Relaxed structures from a DFT study of these cases:
- As on Si's site with added H near the interface of HfO2/SiO2 on Si0.75Ge0.25(001) strained to Si
- As on Si's site near the interface of HfO2/SiO2 on Si0.75Ge0.25(001) strained to Si

They can include metastable forms and reference structures, such as a clean host or a free molecule. Learned potentials proposed many of the starting structures, and made any amorphous part.

A periodic cell (AsGe22H5Hf33O130Si99, charge +1, net moment 1 μB), relaxed in r2SCAN:
290
Lattice="10.8885 0 0 0 10.8885 0 1.0626 -0.3853 38.1647" pbc="T T T"
O 2.84 2.779 0.089
O 8.306 8.152 0.136
Si 4.048 3.874 0.21
Si 9.476 9.282 0.188
Si 1.591 1.759 0.315
Si 1.997 7.064 0.28
Si 4.069 9.398 0.259
Si 7.205 6.99 0.388
Si 7.504 1.812 0.471
Si 9.145 3.581 0.468
Ge 2.826 0.066 1.52
Si 0.243 8.146 1.483
Si 8.516 0.063 1.622
Si 5.677 2.785 1.591
Si 3.071 5.517 1.626
Ge 5.585 8.189 1.613
Ge 8.305 5.399 1.714
Ge 0.063 2.762 1.752
Si 4.292 1.383 2.914
Si 9.808 6.799 2.941
Si 1.519 9.531 2.947
Ge 7.016 9.625 2.947
Ge 1.554 4.221 2.976
Si 6.916 4.103 3.111
Si 4.333 6.818 3.094
Si 9.763 1.304 3.161
Si 5.608 0.05 4.349
Ge 2.927 2.743 4.331
Si 2.907 8.21 4.347
Ge 8.399 8.169 4.321
Si 0.257 -0.038 4.447
Si 8.341 2.726 4.404
Si 0.199 5.516 4.413
Si 5.652 5.482 4.49
Si 6.97 1.379 5.724
Si 1.563 6.863 5.73
Si 9.738 9.526 5.747
Si 4.28 9.557 5.744
Si 1.584 1.375 5.779
Si 4.258 4.11 5.752
Si 9.73 4.105 5.754
Si 7.04 6.84 5.798
Si 2.956 0.045 7.141
Ge 8.351 0.017 7.099
Si 0.202 2.739 7.131
Ge 5.601 2.72 7.118
Ge 2.911 5.488 7.122
Si 8.408 5.482 7.144
Si 5.654 8.204 7.136
Ge 11.063 8.154 7.145
Si 9.728 1.373 8.497
Si 1.545 4.116 8.503
Ge 6.991 4.124 8.504
Si 4.309 6.827 8.511
Ge 1.559 9.572 8.519
Si 7.007 9.554 8.522
Si 4.283 1.374 8.56
Si 9.718 6.807 8.574
Si 5.665 0.016 9.905
Si 11.022 0.007 9.886
Ge 8.351 2.715 9.918
Si 2.919 2.781 9.866
Si 5.64 5.482 9.907
Si 11.109 5.455 9.906
Ge 2.955 8.174 9.924
Si 8.357 8.209 9.902
Si 1.531 1.393 11.12
Si 9.738 4.099 11.232
Si 6.966 6.871 11.241
Si 7.032 1.296 11.341
Si 4.248 4.164 11.279
Si 1.558 6.81 11.301
Si 4.361 9.544 11.272
Si 9.686 9.549 11.334
Ge 2.933 0.084 12.474
Ge 11.043 2.65 12.546
Ge 8.476 5.614 12.541
As 5.594 2.689 12.729
Si 2.946 5.534 12.708
Ge 5.663 8.179 12.748
Si 11.111 8.2 12.659
Si 8.321 -0.05 12.812
H 7.532 4.716 13.543
Ge 1.534 4.068 13.888
Si 1.639 9.601 13.876
Si 4.215 1.273 14.086
Si 9.752 1.308 14.059
Si 9.784 6.884 14.078
Si 4.216 6.902 14.183
Ge 7.011 9.486 14.36
Si 6.582 3.674 14.67
Si 2.622 2.525 15.248
Si 10.867 5.185 15.232
Si 0.534 0.177 15.304
Si 8.678 2.861 15.412
Si 3.232 8.76 15.368
Si 5.045 10.395 15.417
Si 5.742 5.726 15.519
Si 8.231 7.773 15.617
O 1.558 1.382 15.732
O 9.703 4.11 15.734
O 7.1 6.604 15.747
H 0.737 5.757 16.36
O 3.062 3.318 16.585
O 11.171 10.25 16.702
H 5.282 -0.019 16.809
O 8.318 2.078 16.796
O 2.439 8.646 16.824
O 5.067 5.557 16.987
O 8.836 7.994 17.122
Si 1.243 9.362 17.695
O 6.558 3.633 17.896
Si 7.888 2.737 18.223
Si 2.617 3.355 18.151
O 10.05 5.888 18.175
O 1.102 3.975 18.273
Si 5.351 4.657 18.303
Si 9.755 7.468 18.377
O 11.17 8.249 18.356
O 2.683 1.858 18.721
O 9.257 3.475 18.718
O 3.89 4.141 18.812
Si 10.539 4.493 18.869
O 1.931 10.25 18.851
O 7.338 1.622 19.227
O 5.998 5.527 19.49
Si 2.064 0.742 19.705
O 8.975 7.72 19.795
O 0.576 1.29 20.069
O 6.653 10.104 20.157
Si 7.511 0.579 20.448
O 10.768 4.767 20.426
O 9.119 0.311 20.536
O 2.935 0.56 21.043
Si 6.407 5.18 21.021
Si 10.376 1.048 21.218
O 7.848 4.52 21.277
Si 9.196 7.994 21.39
Hf 5.999 8.821 21.498
O 5.295 4.15 21.629
O 6.398 6.669 21.683
O 10.385 8.951 21.699
O 3.263 5.752 21.827
O 7.104 1.199 21.867
Hf 9.732 4.472 22.029
O 4.149 8.228 22.023
O 10.03 2.429 22.067
O 7.867 8.591 22.221
O 2.863 3.133 22.336
O 9.324 6.592 22.252
O 1.553 7.692 22.305
Si 3.892 4.362 22.372
O 10.993 0.27 22.5
Si 3.019 7.184 22.528
O 5.375 10.291 22.758
Hf 3.161 1.029 22.966
O 11.306 4.823 23.325
Hf 0.687 9.226 23.275
O 2.572 9.951 23.449
Hf 7.589 6.654 23.515
Hf 6.58 0.844 23.744
O 4.909 1.964 23.77
O 1.585 1.801 23.886
O 3.836 4.604 24.024
O 6.478 5.021 23.982
Hf 10.431 1.528 24.133
O 8.869 4.87 24.121
O 8.41 1.986 24.19
O 3.351 7.212 24.203
O 5.881 7.629 24.201
Hf 1.847 3.818 24.348
Hf 4.428 9.196 24.304
O 11.469 7.823 24.815
Hf 10.435 6.033 24.915
O 10.634 10.589 24.898
O 8.739 7.46 24.964
Hf 5.042 5.928 25.148
O 6.214 10.139 25.076
O 3.712 0.332 25.216
Hf 7.504 3.611 25.18
O 11.002 3.068 25.422
O 1.383 5.474 25.645
O 6.584 1.667 25.734
Hf 4.545 2.2 25.902
O 2.716 3 26.066
O 5.588 4.012 26.085
Hf 2.156 7.313 26.176
O 3.714 8.768 26.2
O 6.703 6.266 26.482
O 3.763 6.024 26.671
O 8.595 9.767 26.697
O 9.79 5.989 26.783
Hf 6.807 -0.258 26.945
O 1.449 0.769 27.009
Hf 8.295 7.585 26.96
O 1.274 9.111 27.031
Hf 10.515 10.414 26.954
O 7.996 3.753 27.071
Hf 3.011 10.469 27.07
O 9.919 1.448 27.192
Hf 0.933 2.707 27.325
O 4.689 0.871 27.518
O 6.495 8.793 27.725
Hf 6.506 4.908 28.053
O 1.944 6.897 28.235
O 9.967 7.939 28.191
O 7.266 1.121 28.368
O 10.387 3.905 28.368
Hf 8.873 2.487 28.541
O 2.239 3.78 28.482
O 4.903 3.646 28.596
Hf 3.371 5.463 28.652
O 8.016 6.166 28.713
Hf 9.948 5.845 28.92
O 5.22 6.369 29.012
O 2.761 9.714 29.028
O 10.615 10.327 29.036
Hf 0.829 8.504 29.14
Hf 5.595 1.872 29.367
O 0.92 1.857 29.506
O 7.293 3.462 29.564
Hf 5.762 8.307 29.555
O 5.405 10.463 29.814
O 3.728 1.495 30.059
O 11.066 6.927 30.279
O 9.274 1.876 30.438
Hf 2.352 2.955 30.361
O 2.906 5.099 30.541
O 7.38 8.188 30.531
Hf 10.894 0.481 30.746
Hf 3.605 10.349 30.677
O 9.528 4.662 30.895
O 4.393 8.453 31.048
O 0.912 9.353 31.048
O 5.845 2.496 31.397
Hf 7.922 3.235 31.553
O 1.942 0.848 31.759
O 1.046 3.68 31.807
Si 10.568 4.496 32.111
Si 7.703 8.394 32.099
O 3.491 3.367 32.233
O 7.064 4.921 32.225
Hf 11.155 7.857 32.296
O 9.873 0.082 32.435
O 2.383 7.202 32.419
O 9.163 7.834 32.373
O 7.45 9.943 32.465
Hf 2.504 5.174 32.611
Si 4.824 2.59 32.669
O 7.796 1.698 32.791
O 11.224 5.803 32.784
O 6.487 7.582 32.913
O 3.207 9.827 32.858
O 4.258 1.108 33.048
Si 8.398 0.235 33.074
Si 2.744 0.465 33.145
O 4.712 5.931 33.095
Hf 4.045 7.941 33.115
O 9.744 3.576 33.208
Si 6.362 5.928 33.238
O 5.435 3.314 34
O 11.198 8.712 34.089
O 1.917 0.772 34.462
O 2.424 5.174 34.578
O 8.251 0.049 34.699
O 7.175 5.827 34.653
Si 9.966 3.424 34.865
O 3.406 7.591 34.977
O 11.494 2.878 35.207
O 8.778 2.496 35.417
O 9.628 4.902 35.414
O 9.252 7.46 35.398
O 3.477 2.537 35.485
Si 5.104 2.791 35.521
Si 10.752 8.126 35.513
Si 1.944 1.958 35.573
Si 8.48 6.05 35.601
Si 2.427 6.428 35.591
Si 7.793 1.228 35.7
O 6.181 1.558 35.668
O 11.811 6.964 35.892
O 5.438 3.789 36.775
O 10.808 9.208 36.762
O 1.845 1.271 37.042
O 2.839 5.85 37.064
O 7.865 5.976 37.107
O 8.114 0.759 37.208
H 5.788 9.584 37.22
H 10.72 3.639 37.325
O 4.014 7.915 37.963

A periodic cell (AsGe22H5Hf33O130Si99), relaxed in r2SCAN:
290
Lattice="10.8885 0 0 0 10.8885 0 1.0626 -0.3853 38.1647" pbc="T T T"
O 2.848 2.776 0.08
O 8.32 8.142 0.127
Si 4.055 3.872 0.223
Si 9.483 9.28 0.201
Si 1.601 1.758 0.329
Si 2.007 7.068 0.293
Si 4.078 9.398 0.277
Si 7.213 6.99 0.403
Si 7.512 1.813 0.485
Si 9.152 3.582 0.483
Ge 2.836 0.066 1.539
Si 0.254 8.149 1.499
Si 8.524 0.063 1.634
Si 5.688 2.787 1.606
Si 3.08 5.519 1.639
Ge 5.596 8.191 1.629
Ge 8.312 5.398 1.732
Ge 0.073 2.764 1.764
Si 4.308 1.384 2.931
Ge 1.565 4.222 2.991
Si 9.817 6.799 2.956
Si 1.529 9.533 2.971
Ge 7.028 9.627 2.966
Si 6.922 4.105 3.136
Si 4.343 6.819 3.112
Si 9.775 1.303 3.175
Ge 2.947 2.748 4.342
Ge 8.413 8.172 4.337
Si 5.62 0.05 4.372
Si 8.349 2.72 4.424
Si 0.209 5.517 4.43
Si 2.921 8.213 4.373
Si 0.27 -0.033 4.471
Si 5.662 5.492 4.519
Si 1.618 1.379 5.793
Si 6.98 1.375 5.753
Si 4.265 4.116 5.777
Si 9.739 4.104 5.769
Si 1.572 6.863 5.752
Si 7.051 6.862 5.825
Si 9.748 9.525 5.768
Si 4.295 9.56 5.777
Ge 8.355 -0.002 7.128
Si 0.232 2.74 7.132
Ge 5.602 2.719 7.139
Si 2.986 0.06 7.178
Ge 2.915 5.492 7.155
Si 8.416 5.49 7.155
Si 5.677 8.226 7.188
Ge 11.077 8.157 7.168
Si 9.764 1.365 8.476
Si 1.54 4.12 8.534
Ge 6.998 4.131 8.506
Si 4.322 6.831 8.542
Ge 1.583 9.574 8.539
Si 4.325 1.368 8.617
Si 9.727 6.805 8.591
Si 7 9.592 8.607
Si 11.028 -0.007 9.9
Ge 8.411 2.729 9.854
Si 2.921 2.778 9.88
Si 5.637 5.468 9.938
Si 11.107 5.465 9.947
Si 8.353 8.182 9.929
Si 5.783 0.153 10.039
Ge 2.991 8.201 9.96
Si 1.531 1.392 11.13
Si 9.709 4.116 11.255
Si 4.207 4.173 11.319
Si 1.575 6.826 11.318
Si 6.974 6.838 11.285
Si 9.709 9.499 11.344
Si 4.414 9.604 11.27
Si 7.261 1.522 11.576
Ge 2.929 0.079 12.487
Ge 11.022 2.637 12.541
H 8.051 2.486 12.556
Ge 8.317 5.461 12.665
Si 2.935 5.551 12.732
Ge 5.662 8.19 12.746
Si 11.099 8.159 12.683
Si 8.385 -0.127 12.83
As 5.528 2.767 12.787
Ge 1.523 4.057 13.882
Si 1.629 9.59 13.892
Si 4.184 1.29 14.107
Si 9.76 1.273 14.079
Si 9.715 6.835 14.069
Si 6.966 4.117 14.168
Si 4.222 6.921 14.197
Ge 7.029 9.48 14.359
Si 10.868 5.186 15.226
Si 0.529 0.168 15.328
Si 2.588 2.51 15.262
Si 8.672 2.915 15.309
Si 3.247 8.775 15.364
Si 5.062 10.412 15.408
Si 5.803 5.75 15.466
Si 8.234 7.801 15.642
O 1.549 1.367 15.794
O 9.757 4.076 15.775
O 7.058 6.704 15.911
H 0.744 5.78 16.342
O 3.048 3.313 16.593
O 8.134 2.167 16.661
O 11.174 10.22 16.727
H 5.293 -0.017 16.808
O 2.472 8.644 16.838
O 5.077 5.407 16.887
O 8.892 8.053 17.13
Si 1.265 9.343 17.697
O 6.456 3.548 18.044
Si 2.578 3.368 18.141
Si 7.834 2.702 18.159
O 1.051 3.954 18.245
O 10.013 5.885 18.169
Si 5.293 4.646 18.288
Si 9.778 7.476 18.371
O 11.216 8.218 18.388
O 9.21 3.442 18.645
O 2.673 1.883 18.747
O 3.811 4.204 18.816
Si 10.483 4.465 18.816
O 1.944 10.245 18.856
O 7.421 1.495 19.128
O 5.934 5.569 19.456
Si 2.054 0.742 19.694
O 8.995 7.724 19.798
O 11.442 1.269 20.057
O 6.652 10.062 20.145
Si 7.515 0.539 20.415
O 10.708 4.711 20.387
O 9.113 0.253 20.595
O 2.917 0.56 21.042
Si 6.376 5.179 20.969
Si 10.374 1.023 21.22
O 7.819 4.52 21.238
Si 9.187 7.98 21.392
Hf 5.988 8.791 21.478
O 5.274 4.146 21.598
O 6.374 6.652 21.673
O 10.358 8.943 21.747
O 7.063 1.203 21.809
O 3.241 5.746 21.825
Hf 9.702 4.45 21.998
O 4.136 8.219 22.042
O 10.015 2.405 22.066
O 9.312 6.569 22.245
O 7.847 8.562 22.219
O 2.842 3.129 22.329
O 1.538 7.684 22.313
Si 3.878 4.353 22.354
O 11.025 0.268 22.5
Si 3.002 7.173 22.532
O 5.379 10.268 22.739
Hf 3.138 1.021 22.952
O 11.281 4.803 23.308
Hf 0.682 9.222 23.287
Hf 7.571 6.628 23.498
O 2.573 9.942 23.452
Hf 6.568 0.839 23.698
O 4.893 1.948 23.746
O 1.578 1.8 23.894
O 3.829 4.589 24.011
O 6.459 4.998 23.979
Hf 10.423 1.526 24.123
O 8.848 4.853 24.114
O 8.397 1.971 24.169
O 3.336 7.196 24.207
O 5.869 7.606 24.201
Hf 1.834 3.815 24.334
Hf 4.427 9.183 24.289
O 11.452 7.816 24.822
Hf 10.42 6.021 24.895
O 8.721 7.443 24.95
O 10.625 10.588 24.897
Hf 5.028 5.912 25.144
O 6.21 10.136 25.053
O 3.706 0.325 25.217
Hf 7.491 3.595 25.174
O 10.989 3.061 25.419
O 1.37 5.468 25.628
O 6.57 1.659 25.708
Hf 4.531 2.187 25.883
O 2.706 2.998 26.059
O 5.576 4 26.09
Hf 2.145 7.304 26.171
O 3.705 8.76 26.191
O 6.69 6.259 26.482
O 3.749 6.011 26.668
O 8.591 9.758 26.684
O 9.78 5.983 26.77
Hf 6.807 -0.258 26.919
Hf 8.288 7.575 26.945
O 1.445 0.762 27.009
O 1.27 9.107 27.029
Hf 10.511 10.406 26.951
O 7.986 3.745 27.065
Hf 3.009 10.461 27.065
O 9.914 1.439 27.192
Hf 0.929 2.702 27.318
O 4.681 0.875 27.512
O 6.484 8.802 27.716
Hf 6.5 4.903 28.052
O 1.934 6.89 28.231
O 9.963 7.934 28.179
O 7.257 1.12 28.351
O 10.38 3.901 28.36
Hf 8.867 2.482 28.536
O 2.232 3.777 28.478
O 4.896 3.654 28.612
Hf 3.369 5.459 28.652
O 8.013 6.16 28.707
Hf 9.946 5.842 28.911
O 5.215 6.375 29.006
O 2.761 9.708 29.026
O 10.61 10.321 29.035
Hf 0.824 8.499 29.138
Hf 5.589 1.868 29.363
O 0.916 1.854 29.506
Hf 5.757 8.314 29.548
O 7.291 3.458 29.561
O 5.401 10.47 29.818
O 3.72 1.494 30.054
O 11.059 6.925 30.273
O 9.269 1.869 30.431
Hf 2.348 2.956 30.359
O 2.896 5.099 30.539
O 7.374 8.192 30.525
Hf 10.891 0.478 30.744
Hf 3.597 10.349 30.678
O 9.529 4.655 30.892
O 4.392 8.456 31.045
O 0.911 9.349 31.045
O 5.842 2.493 31.395
Hf 7.92 3.232 31.552
O 1.938 0.844 31.759
O 1.045 3.675 31.81
Si 10.566 4.492 32.111
Si 7.701 8.393 32.095
O 3.492 3.367 32.229
O 7.064 4.918 32.226
Hf 11.155 7.856 32.3
O 9.871 0.082 32.434
O 2.383 7.199 32.417
O 9.162 7.831 32.361
O 7.452 9.941 32.466
Hf 2.503 5.171 32.617
Si 4.824 2.589 32.671
O 7.796 1.694 32.785
O 11.224 5.801 32.779
O 6.489 7.58 32.91
O 3.203 9.825 32.856
O 4.254 1.104 33.04
Si 8.398 0.234 33.078
Si 2.741 0.464 33.147
O 4.714 5.93 33.095
Hf 4.044 7.938 33.118
O 9.743 3.575 33.209
Si 6.364 5.926 33.243
O 5.434 3.31 34.001
O 11.191 8.712 34.089
O 1.917 0.771 34.465
O 2.428 5.178 34.579
O 8.252 0.052 34.701
O 7.176 5.828 34.655
Si 9.967 3.424 34.871
O 3.405 7.592 34.973
O 11.496 2.875 35.205
O 8.776 2.495 35.41
O 9.629 4.904 35.411
O 9.251 7.461 35.393
O 3.479 2.537 35.478
Si 5.106 2.79 35.53
Si 10.75 8.128 35.52
Si 1.947 1.956 35.583
Si 8.481 6.051 35.611
Si 2.428 6.43 35.6
Si 7.794 1.228 35.711
O 6.182 1.554 35.664
O 11.81 6.962 35.88
O 5.444 3.787 36.778
O 10.813 9.206 36.766
O 1.854 1.269 37.047
O 2.841 5.859 37.069
O 7.87 5.978 37.114
O 8.12 0.765 37.214
H 5.795 9.586 37.236
H 10.715 3.636 37.331
O 4.027 7.914 37.963

A periodic cell (AsGe22H5Hf33O130Si99), relaxed in r2SCAN:
290
Lattice="10.8885 0 0 0 10.8885 0 1.0626 -0.3853 38.1647" pbc="T T T"
O 2.853 2.756 0.074
O 8.322 8.127 0.125
Si 4.058 3.855 0.22
Si 9.485 9.265 0.2
Si 1.603 1.742 0.326
Si 2.009 7.053 0.29
Si 4.082 9.381 0.276
Si 7.215 6.974 0.403
Si 7.513 1.799 0.479
Si 9.155 3.567 0.481
Ge 2.838 0.049 1.537
Si 0.255 8.132 1.494
Si 8.522 0.048 1.627
Si 5.689 2.765 1.601
Si 3.081 5.5 1.631
Ge 5.598 8.174 1.63
Ge 8.314 5.381 1.732
Ge 0.077 2.749 1.763
Si 4.31 1.366 2.932
Ge 1.573 4.205 2.99
Si 9.822 6.783 2.957
Si 1.531 9.512 2.965
Ge 7.03 9.613 2.961
Si 6.927 4.077 3.129
Si 4.346 6.793 3.105
Si 9.772 1.285 3.167
Ge 2.95 2.73 4.348
Ge 8.415 8.16 4.334
Si 5.626 0.033 4.373
Si 8.357 2.703 4.427
Si 0.219 5.501 4.427
Si 2.922 8.185 4.363
Si 5.66 5.456 4.506
Si 0.264 10.834 4.457
Si 1.597 1.36 5.778
Si 6.987 1.359 5.758
Si 4.273 4.091 5.789
Si 9.753 4.09 5.769
Si 1.58 6.843 5.758
Si 7.053 6.824 5.795
Si 4.293 9.532 5.758
Si 9.753 9.511 5.769
Si 2.963 0.031 7.136
Ge 8.37 -0.011 7.137
Si 0.234 2.725 7.146
Si 8.43 5.485 7.139
Si 5.664 8.167 7.148
Ge 5.627 2.708 7.157
Ge 2.917 5.468 7.167
Ge 11.081 8.141 7.171
Si 9.781 1.35 8.508
Ge 7.042 4.133 8.507
Si 7.029 9.486 8.54
Ge 1.583 9.562 8.538
Si 4.287 1.334 8.56
Si 1.553 4.096 8.561
Si 4.326 6.805 8.556
Si 9.736 6.79 8.598
Si 5.674 -0.044 9.866
Si 11.05 -0.015 9.918
Ge 8.424 2.719 9.888
Si 2.958 2.753 9.895
Si 5.674 5.455 9.936
Si 8.378 8.172 9.95
Si 11.104 5.446 9.957
Ge 2.963 8.166 9.958
H 5.765 2.579 10.467
Si 1.552 1.391 11.148
Si 6.806 1.533 11.174
Si 4.349 4.073 11.316
Si 9.716 4.102 11.291
Si 1.557 6.814 11.338
Si 6.989 6.829 11.299
Si 4.386 9.542 11.287
Si 9.655 9.583 11.366
Ge 2.979 0.103 12.51
Ge 11.052 2.647 12.567
Si 8.218 0.09 12.7
Si 2.994 5.521 12.677
Ge 8.33 5.462 12.7
Si 11.071 8.201 12.69
Ge 5.689 8.189 12.766
As 5.63 2.756 12.971
Ge 1.563 4.09 13.874
Si 1.636 9.617 13.888
Si 9.714 1.3 14.043
Si 9.727 6.851 14.101
Si 4.208 1.277 14.203
Si 4.213 6.911 14.18
Si 7.018 4.176 14.293
Ge 7.05 9.571 14.323
Si 10.927 5.219 15.245
Si 0.499 0.186 15.305
Si 2.569 2.524 15.273
Si 8.742 2.951 15.363
Si 3.234 8.759 15.366
Si 5.809 5.827 15.499
Si 5.065 10.367 15.455
Si 8.24 7.878 15.637
O 1.466 1.425 15.778
O 9.851 4.086 15.826
O 7.011 6.845 15.933
H 0.814 5.826 16.348
O 3.027 3.329 16.603
O 8.204 2.176 16.699
O 11.164 10.233 16.704
O 2.447 8.635 16.834
H 5.305 -0.105 16.867
O 5.079 5.458 16.909
O 8.899 8.104 17.131
Si 1.255 9.364 17.686
O 6.468 3.572 18.007
Si 7.847 2.732 18.178
Si 2.577 3.394 18.155
O 10.017 5.922 18.161
O 1.055 3.99 18.27
Si 5.305 4.663 18.29
Si 9.771 7.511 18.373
O 11.205 8.26 18.407
O 9.207 3.489 18.682
O 2.673 1.911 18.764
O 3.824 4.22 18.817
Si 10.486 4.51 18.828
O 1.951 10.277 18.828
O 7.41 1.537 19.151
O 5.955 5.569 19.464
Si 2.052 0.758 19.692
O 8.981 7.742 19.8
O 11.438 1.275 20.054
O 6.646 10.085 20.148
Si 7.51 0.561 20.423
O 10.709 4.768 20.397
O 9.107 0.27 20.593
O 2.911 0.563 21.042
Si 6.379 5.188 20.982
Si 10.372 1.036 21.219
O 7.819 4.529 21.258
Si 9.181 7.994 21.394
Hf 5.985 8.806 21.477
O 5.272 4.156 21.603
O 6.372 6.664 21.678
O 10.355 8.955 21.745
O 7.062 1.217 21.821
O 3.239 5.755 21.825
Hf 9.705 4.467 22.003
O 4.136 8.229 22.043
O 10.02 2.422 22.063
O 7.842 8.579 22.222
O 2.841 3.137 22.328
O 9.307 6.586 22.25
O 1.537 7.695 22.312
Si 3.875 4.363 22.355
O 11.019 0.279 22.5
Si 3 7.183 22.531
O 5.374 10.28 22.742
Hf 3.138 1.029 22.952
O 11.283 4.815 23.313
Hf 0.679 9.231 23.287
Hf 7.569 6.64 23.502
O 2.57 9.952 23.453
Hf 6.566 0.847 23.706
O 4.891 1.957 23.751
O 1.578 1.807 23.894
O 3.826 4.599 24.012
O 6.459 5.008 23.979
Hf 10.422 1.534 24.123
O 8.849 4.864 24.117
O 8.397 1.98 24.171
O 3.333 7.205 24.207
O 5.866 7.615 24.207
Hf 1.834 3.822 24.337
Hf 4.424 9.191 24.291
O 11.452 7.824 24.822
Hf 10.419 6.03 24.899
O 10.623 10.595 24.896
O 8.72 7.452 24.954
Hf 5.028 5.919 25.145
O 6.209 10.141 25.055
O 3.706 0.329 25.219
Hf 7.491 3.604 25.173
O 10.989 3.068 25.42
O 1.369 5.475 25.632
O 6.57 1.666 25.712
Hf 4.531 2.193 25.887
O 2.706 3.004 26.06
O 5.576 4.006 26.088
Hf 2.145 7.311 26.171
O 3.705 8.765 26.193
O 6.691 6.262 26.482
O 3.749 6.017 26.668
O 8.591 9.763 26.687
O 9.779 5.987 26.772
Hf 6.805 -0.255 26.922
Hf 8.286 7.579 26.949
O 1.445 0.767 27.007
O 1.269 9.111 27.03
Hf 10.51 10.412 26.95
O 7.986 3.749 27.065
Hf 3.008 10.465 27.067
O 9.914 1.444 27.191
Hf 0.928 2.706 27.318
O 4.682 0.876 27.513
O 6.484 8.802 27.716
Hf 6.499 4.905 28.051
O 1.935 6.895 28.232
O 9.961 7.936 28.184
O 7.258 1.122 28.352
O 10.38 3.904 28.361
Hf 8.867 2.486 28.536
O 2.231 3.781 28.477
O 4.896 3.652 28.607
Hf 3.366 5.462 28.651
O 8.01 6.162 28.709
Hf 9.943 5.844 28.913
O 5.213 6.374 29.006
O 2.759 9.711 29.027
O 10.609 10.325 29.033
Hf 0.822 8.501 29.138
Hf 5.59 1.87 29.362
O 0.916 1.856 29.503
Hf 5.756 8.313 29.548
O 7.289 3.459 29.561
O 5.402 10.469 29.816
O 3.721 1.494 30.053
O 11.06 6.924 30.273
O 9.269 1.871 30.43
Hf 2.349 2.957 30.357
O 2.898 5.099 30.538
O 7.373 8.187 30.524
Hf 10.891 0.479 30.743
Hf 3.6 10.349 30.678
O 9.527 4.656 30.892
O 4.392 8.455 31.044
O 0.907 9.349 31.045
O 5.841 2.493 31.393
Hf 7.919 3.231 31.552
O 1.938 0.843 31.757
O 1.044 3.675 31.806
Si 10.566 4.49 32.109
Si 7.7 8.39 32.093
O 3.491 3.365 32.227
O 7.064 4.918 32.225
Hf 11.154 7.855 32.299
O 9.87 0.08 32.431
O 2.382 7.198 32.415
O 9.161 7.83 32.361
O 7.45 9.939 32.459
Hf 2.502 5.17 32.614
Si 4.822 2.587 32.669
O 7.794 1.691 32.782
O 11.223 5.799 32.779
O 6.488 7.578 32.91
O 3.202 9.822 32.854
O 4.253 1.101 33.035
Si 8.396 0.231 33.073
Si 2.739 0.461 33.145
O 4.713 5.929 33.093
Hf 4.043 7.936 33.117
O 9.743 3.57 33.205
Si 6.363 5.924 33.242
O 5.434 3.305 33.999
O 11.19 8.707 34.089
O 1.915 0.765 34.462
O 2.428 5.171 34.575
O 8.251 0.044 34.695
O 7.175 5.824 34.655
Si 9.967 3.417 34.868
O 3.403 7.587 34.971
O 11.496 2.868 35.203
O 8.775 2.488 35.405
O 9.628 4.897 35.409
O 9.25 7.453 35.392
O 3.478 2.53 35.475
Si 5.106 2.782 35.526
Si 10.749 8.12 35.519
Si 1.946 1.949 35.581
Si 8.48 6.043 35.61
Si 2.428 6.423 35.597
Si 7.794 1.22 35.705
O 6.181 1.546 35.658
O 11.809 6.953 35.877
O 5.445 3.776 36.776
O 10.813 9.195 36.766
O 1.855 1.258 37.044
O 2.841 5.848 37.063
O 7.871 5.965 37.113
O 8.121 0.754 37.207
H 5.8 9.569 37.236
H 10.717 3.624 37.33
O 4.03 7.898 37.961
